First-principles data

formula  system  method  remark  result
W(NtBu)2(NMe2)2 adsorbed on α-quartz SiO2(0001) with 9.7 geminal silanols per nm²  associative (non-dissociative) adsorption at 0.70 nm⁻²  r2SCAN+rVV10  at best metastable, as a reacted form is lower in r2SCAN+rVV10  O-H(surf)···N hydrogen bond length (shortest, H···N) 1.72 Å; largest change in W-N bond length on adsorption 0.055 Å; largest change in C-N bond length on adsorption 0.018 Å; largest change in C-H bond length on adsorption -0.012 Å
one In atom on free-standing monolayer h-BN with a six-atom hole (one ring) whose 6 rim atoms each carry one H  where it lands  r2SCAN+rVV10  -  Bader charge on the In atom 0.23 e; Hirshfeld magnetic moment of In 0.60 Bohr magnetons; total spin moment of the cell 1 Bohr magnetons; distance of closest approach between In and N atoms 2.78 Å; distance of closest approach between In and B atoms 2.82 Å
Mn diffusion along the Σ11 (113)[1-10] symmetric tilt grain boundary in fcc Cu  -  r2SCAN  this method missed its lab check  diffusion activation energy along [1-10], including any defect formation 1.38 eV; diffusion activation energy along [33-2], including any defect formation 1.78 eV; minimum activation energy over directions, referenced to bulk diffusion -0.51 eV; Q_gb,min − Q_bulk + E_seg -0.64 eV
gas-phase reaction AlH2Cl → AlH + HCl  -  optB88-vdW//PBE0-D3(BJ)  the same calculation in ωB97M-V missed its lab check on main-group barriers; the saddle lies below the separated products  enthalpy of activation at 298 K for a single step 261.4 kJ/mol
gaseous ReH3  name: rhenium trihydride  binary-encounter-Bethe (BEB) theory on Hartree-Fock orbitals with an ωB97M-V threshold  not checked against measurements; Hartree-Fock's electronic state may differ from DFT's; a ground state's spin is unsure  k_iz (Maxwellian, T_e = 2 eV) 2.4e-16 m³/s; k_iz (Maxwellian, T_e = 3 eV) 1.8e-15 m³/s; k_iz (Maxwellian, T_e = 5 eV) 1.1e-14 m³/s; k_iz (Maxwellian, T_e = 10 eV) 5.4e-14 m³/s
gas-phase dissociative electron attachment e⁻ + AcOtBu → (CH3)3COC(O)CH2 + H⁻  parent molecule: tert-butyl acetate  PBE0-D3(BJ)//ωB97X-D3(BJ)  not checked against measurements  thermochemical threshold E_th(0 K) 3.46 eV
dissociative electron attachment to gas-phase SiCl2(C2H4) yielding SiCl(C2H4)⁻ + Cl  -  r2SCAN-D4//ωB97X-D3(BJ)  not checked against measurements  thermochemical threshold E_th(0 K) 2.38 eV
freestanding TiO2 thin film with (110) surfaces and 5 cation layers derived from the orthorhombic α-PbO2-type structure (Pbcn)  clean slab, indexed to a 4.5 × 5.5 × 4.9 Å bulk cell  one-shot HSE06 on r2SCAN+rVV10 orbitals and geometries  not checked against measurements  surface formation energy (mean of both faces) 1.01 J/m²